near-interface C_O in an a-Al₂O₃/a-InGa₃Zn₂O₈ stack, z = 1.0 Å into amorphous InGa₃Zn₂O₈, with z = 0 at interface 1 by r²SCAN (remark: one site in one model; one charge is only metastable; the glass itself may hold the carrier; includes a wider rearrangement of the stack; the same calculation in HSE06 missed its lab check) -> (+3/+2) charge transition level above the VBM of amorphous InGa₃Zn₂O₈ 1.89 eV, (+2/+1) charge transition level above the VBM of amorphous InGa₃Zn₂O₈ 1.81 eV, (+1/0) charge transition level above the VBM of amorphous InGa₃Zn₂O₈ 1.97 eV, (0/-1) charge transition level above the VBM of amorphous InGa₃Zn₂O₈ 2.58 eV, (0/-2) charge transition level above the VBM of amorphous InGa₃Zn₂O₈ 2.27 eV
near-interface N_O in an a-HfO₂/a-InGa₃Zn₂O₈ stack, z = 0.6 Å into amorphous InGa₃Zn₂O₈, with z = 0 at interface 1 by r²SCAN (remark: one site in one model; a metastable level in HSE06; the glass itself may hold the carrier; the same calculation in HSE06 missed its lab check) -> (0/-1) charge transition level above the VBM of amorphous InGa₃Zn₂O₈ 1.62 eV